Q: What does r²SCAN give for Zr6AgBi2 (space group P-62m)?
A: The mean Bader charge (Zr) is 0.93 e, the mean Bader charge (Ag) is -2.12 e and the mean Bader charge (Bi) is -1.73 e.

Task: estimate the r²SCAN result for Hf₂NiGe₂ (space group C2/m, monoclinic).
Answer: mean Bader charge (Hf) 1.48 e, mean Bader charge (Ni) -0.75 e and mean Bader charge (Ge) -1.10 e

Task: estimate the r2SCAN+rVV10 result for Tl₄AtCl₃ (space group Cmmm, orthorhombic).
Answer: mean Bader charge (Tl) 0.67 e, mean Bader charge (At) -0.48 e and mean Bader charge (Cl) -0.74 e

Task: estimate the r²SCAN result for Na2Re3S6 (space group C2/c).
Answer: mean Bader charge (Na) 0.88 e, mean Bader charge (Re) 0.99 e and mean Bader charge (S) -0.79 e

Q: What does r²SCAN give for TlReF6 (space group C2/m)?
A: The mean Bader charge (Tl) is 0.96 e, the mean Bader charge (Re) is 2.92 e and the mean Bader charge (F) is -0.65 e.

Task: estimate the r2SCAN+rVV10 result for C₂H₅Cl₅GaP₅ (space group P2₁/c, monoclinic).
Answer: mean Bader charge (Ga) 1.64 e, mean Bader charge (C) -0.33 e, mean Bader charge (P) 0.35 e, mean Bader charge (H) 0.07 e and mean Bader charge (Cl) -0.61 e

Task: estimate the r²SCAN result for Rh₄Pd₅Ge₄ (space group I4/m, tetragonal).
Answer: mean Bader charge (Rh) -0.25 e, mean Bader charge (Pd) -0.18 e and mean Bader charge (Ge) 0.48 e

Task: estimate the r²SCAN result for CeZn₂ (space group Imma, orthorhombic).
Answer: mean Bader charge (Ce) 1.27 e and mean Bader charge (Zn) -0.63 e

Q: What does r2SCAN+rVV10 give for (NH₄)₂PO₃F·H₂O (space group P2₁/c, monoclinic)?
A: The mean Bader charge (N) is -1.23 e, the mean Bader charge (H) is 0.53 e, the mean Bader charge (P) is 3.87 e, the mean Bader charge (O) is -1.48 e and the mean Bader charge (F) is -0.85 e.

Q: What does r²SCAN give for LaFeSiN (space group P4/nmm, tetragonal)?
A: The mean Bader charge (La) is 1.76 e, the mean Bader charge (Fe) is -0.03 e, the mean Bader charge (Si) is 0.33 e and the mean Bader charge (N) is -2.06 e.

Task: estimate the r²SCAN result for Ba₂PrRuO₆ (space group C2/m, monoclinic).
Answer: mean Bader charge (Ba) 1.58 e, mean Bader charge (Pr) 2.15 e, mean Bader charge (Ru) 2.16 e and mean Bader charge (O) -1.24 e

Q: What does r²SCAN give for Ag₂Cr₂AsS₆ (space group C2/m, monoclinic)?
A: The mean Bader charge (Ag) is 0.43 e, the mean Bader charge (Cr) is 1.41 e, the mean Bader charge (As) is 1.04 e and the mean Bader charge (S) is -0.79 e.